## barium titanium oxide (space group Amm2, No. 38), -2.4% biaxial strain parallel to (001)
DFT (PBEsol) results
E_strained − E_unstrained: 17.76 meV per atom
mean in-plane normal stress in the tension-positive convention: -9.364 GPa

## cesium trichlorocobaltate(II) (space group R-3m, No. 166)
DFT (PBEsol) results
remark: not the ground state
magnetic moment: 0.60 μB per atom